First-principles data

1. 6-atom nickel cluster on the (0001) surface of cobalt, energetically best arrangement flat on the substrate: RPBE minimum intra-cluster Ni-Ni bond length 2.45 Å, nearest-neighbour distance to surface Co 2.37 Å, Bader net charge on the supported cluster (positive = electron-deficient) -0.33 e, net Hirshfeld spin moment of the cluster 5.1 μ_B, metal–support adhesion energy of the whole cluster, with the free cluster held in its adsorbed shape (positive if bound) 10.43 eV
2. 4-atom Ni cluster on CH₃-covered Si(111) with full coverage of one CH₃ on each top-layer Si atom, energetically best mounded or standing shape: r²SCAN+rVV10 (remark: an atom lies within the surface) minimum intra-cluster Ni-Ni bond length 2.47 Å, nearest-neighbour distance to surface H 1.80 Å, net Hirshfeld spin moment of the cluster 0.0 μ_B, metal–support adhesion energy of the whole cluster, with the free cluster held in its adsorbed shape (positive if bound) 10.26 eV
3. a 5-atom Ni cluster on θ-TaN(0001), with a full layer of NH in the places of the next N, lowest flat-lying form: DFT (PBEsol) (remark: a lower flat form between the capping groups may have been missed; the program warned about an electronic state; the flat form may be barely stable, or a saddle; an idealized termination) minimum intra-cluster Ni-Ni bond length 2.16 Å, nearest-neighbour distance to surface H 2.10 Å, Bader net charge on the supported cluster (positive = electron-deficient) -0.23 e, net Hirshfeld spin moment of the cluster 5.3 μ_B, metal–support adhesion energy of the whole cluster, with the free cluster held in its adsorbed shape (positive if bound) 0.99 eV